Computed values

When W in place of one Si atom 0.3 Å below the Si-terminated C49-TiSi2(021) surface (axes a < c < b) is calculated with BEEF-vdW on rescaled rev-vdW-DF2 geometries (remark: the same calculation in rev-vdW-DF2 missed its lab check on pure metals; the real surface would probably be partly covered by its own adatoms), the substitution energy (W taken from solid W, Si returned to solid Si) is 2.56 eV and the segregation energy (from the like site 5.1 Å deep, negative if this site is favored) is 0.00 eV.
We ran r2SCAN on r2SCAN+rVV10 geometries on a C atom (in C9H24HfN3; bonded to 2 H, N and C; one of 3 alike) of the adsorbed product of the step O-H* + Hf(NEtMe)4 → O-Hf(NEtMe)3* + HNEtMe on hydroxylated monoclinic ZrO2(-111), with 4.5 bridging OH per nm² (coverage 0.75 per nm²) (remark: the product may have lower forms) and found that its Bader charge of C (ground state) is 0.40 e, its Bader charge of C (with the core hole, counting its charge) is -0.74 e, its adsorbate's gain of Bader electrons with the core hole (which overstates the charge transfer) is 0.16 and its range of the initial-state C 1s shifts over the like atoms (highest less lowest) is 0.48 eV.
When an isolated slab with 5 metal-atom layers built from bulk antipolar Pbca HfO2 in the (211) orientation (indexed on a 10.0 × 5.2 × 5.0 Å cell, at -1.5% biaxial strain, bare) is calculated with r2SCAN+rVV10 (remark: this method missed its lab check), the change from the bulk in the spacing between cation layers 1 and 2 (counted from the surface, mean of both faces) is 0.5 % and the change from the bulk in the spacing between cation layers 2 and 3 (counted from the surface, mean of both faces) is 0.2 %.
We ran ωB97M-V/SMD//B3LYP-D4 on F⁻-induced Si–C bond rupture in Si(OH)F2-CH2SiH3 (a molecular model of SiC or SiCO) in aqueous media (3 further explicit waters, etchant at 1 mol/L, associative path) (remark: this method missed its lab check) and found that its Gibbs energy of the reactant complex relative to the separated reactants (25 °C) is 12.9 kJ/mol, its Gibbs energy of the first transition state relative to the separated reactants (Si-F forms, 25 °C) is 23.0 kJ/mol, its Gibbs energy of the intermediate relative to the separated reactants (adduct, 25 °C) is 1.8 kJ/mol, its Gibbs energy of the second transition state relative to the separated reactants (Si-O forms, Si-C breaks and H transfer, 25 °C) is 137.8 kJ/mol and its Gibbs energy of the product complex relative to the separated reactants (25 °C) is -88.8 kJ/mol.
We ran DFT (LDA) on polar orthorhombic (Pca21) ZrO2 with Gd on 12.5% of the cation sites and Nb on 12.5% of the cation sites (stress-free, one quasi-random Zr24Gd4Nb4O64 cell) (remark: not checked against measurements; uncertain, as one strain is very soft) and found that its Hill bulk modulus is 205 GPa and its Hill shear modulus is 100 GPa.
We ran r2SCAN ΔSCF on r2SCAN+rVV10 geometries on a Hf atom (bonded to 4 O) of gaseous tetraisopropoxohafnium (Hf(OiPr)4) (isolated molecule) (remark: its lab check passed, but lacked some of these elements; its calibration, in a metal, may not carry over; less sure for a transition metal in a compound) and found that its core-level Hf 4f7/2 binding energy (from the vacuum level, calibrated to one measured line) is 21.21 eV.
When BH decomposition (BH* → B* + H*) over F-modified Rh(111) with 13.9 F adatoms per nm² (1.01 nm² cell) is calculated with harmonic transition-state theory on RPBE//rev-vdW-DF2 (remark: an adsorbed atom has sunk below the surface; only an estimate, as no saddle converged), the log10 of the backward rate constant in s⁻¹ (300 °C, per site at unit coverages) is 5.6.
When an O atom (bonded to 2 In, 1 Ga and 1 Zn at 1.89 to 2.30 Å) in amorphous InGaZnO4 of low density (4.75 g/cm³) (defect-free, quenched sample 8) is calculated with r2SCAN with semicore states (remark: such values missed their lab check; a learned potential made the glass), the quadrupole coupling C_Q of ¹⁷O is -1.86 MHz.